First-principles data

r2SCAN with HSE06 band edges predicts that O vacancy in Cd5OS4 (space group I-4m2) (in the growth that favours it most) (remark: further charges may be stable) has an E<sub>form</sub> (E<sub>F</sub> at midgap) of -0.63 eV. r2SCAN+rVV10 with HSE06 band edges gives a Cu antisite on the Bi site (CuBi) in BiCuO<sub>2</sub> (space group #11) (in the growth that favours it most) an E<sub>form</sub> (E<sub>F</sub> at midgap) of 0.95 eV. r2SCAN with HSE06 band edges gives substitutional Mo on the vanadium site (Mo<sub>V</sub>) in maricite-type AgMgVO<sub>4</sub> (in equilibrium with the phases into which the crystal would decompose) (remark: further charges may be stable) an E<sub>form</sub> (E<sub>F</sub> at midgap) of 0.99 eV. r2SCAN with HSE06 band edges predicts that substitutional Mg on the Cu site (MgCu) in CuNbO<sub>3</sub> (space group #14) (in the growth that favours it most) (remark: further charges may be stable) has an E<sub>form</sub> (E<sub>F</sub> at midgap) of 0.51 eV. r2SCAN with HSE06 band edges predicts that Sc on Mg's site in Mg3N2 (space group Ia-3) (in the growth that favours it most) (remark: further charges may be stable) has an E<sub>form</sub> (E<sub>F</sub> at midgap) of -0.20 eV. r2SCAN with HSE06 band edges predicts that substitutional Al on the Zr site (AlZr) in Ba<sub>6</sub>SrZr(BO<sub>3</sub>)<sub>6</sub> (space group #148) (in the growth that favours it most) (remark: further charges may be stable) has an E<sub>form</sub> (E<sub>F</sub> at midgap) of -0.94 eV. r2SCAN with HSE06 band edges predicts that substitutional Mo on the vanadium site (Mo<sub>V</sub>) in ZnV<sub>2</sub>O<sub>6</sub> (zinc metavanadate) (space group #60) (in the growth that favours it most) (remark: further charges may be stable) has an E<sub>form</sub> (E<sub>F</sub> at midgap) of -0.66 eV. r2SCAN with HSE06 band edges predicts that a native Ti interstitial (Ti<sub>i</sub>) in orthorhombic La<sub>2</sub>TiO<sub>5</sub> (in the growth that favours it most) (remark: further charges may be stable) has an E<sub>form</sub> (E<sub>F</sub> at midgap) of -1.85 eV. r2SCAN with HSE06 band edges gives Mn on Zn's site in Zn2SeS (space group R3m) (site 3a at 0 0 0, in the growth that favours it most) an E<sub>form</sub> (E<sub>F</sub> at midgap) of 0.27 eV. r2SCAN with HSE06 band edges predicts that substitutional O on the N site (ON) in BeAl<sub>2</sub>SiN<sub>4</sub> (space group #121) (in the growth that favours it most) has an E<sub>form</sub> (E<sub>F</sub> at midgap) of -0.19 eV. r2SCAN with HSE06 band edges gives Pm on Ba's site in BaNb2O6 (space group Pbam) (in the growth that favours it most) (remark: further charges may be stable) an E<sub>form</sub> (E<sub>F</sub> at midgap) of -0.58 eV. r2SCAN with HSE06 band edges predicts that Cl on O's site in ZnTa2O6 (space group P42/mnm) (site 4f at 0.31 0.31 0, in the growth that favours it most) (remark: further charges may be stable) has an E<sub>form</sub> (E<sub>F</sub> at midgap) of 0.87 eV. r2SCAN with HSE06 band edges gives substitutional Mg on the Ga site (MgGa) in Sr<sub>2</sub>GaNbO<sub>6</sub> (space group #87) (in the growth that favours it most) an E<sub>form</sub> (E<sub>F</sub> at midgap) of -0.39 eV. r2SCAN+rVV10 with HSE06 band edges predicts that I on Te's site in BaTe (space group P63/mmc) (in the growth that favours it most) has an E<sub>form</sub> (E<sub>F</sub> at midgap) of -0.78 eV. r2SCAN with HSE06 band edges predicts that substitutional La on the Hg site (LaHg) in Cu<sub>2</sub>HgO<sub>4</sub> (space group #88) (in equilibrium with the phases into which the crystal would decompose) (remark: further charges may be stable) has an E<sub>form</sub> (E<sub>F</sub> at midgap) of -0.63 eV. r2SCAN with HSE06 band edges predicts that substitutional W on the Bi site (WBi) in Ca<sub>2</sub>BiGaO<sub>6</sub> (space group #14) (in equilibrium with the phases into which the crystal would decompose) (remark: further charges may be stable) has an E<sub>form</sub> (E<sub>F</sub> at midgap) of -0.45 eV.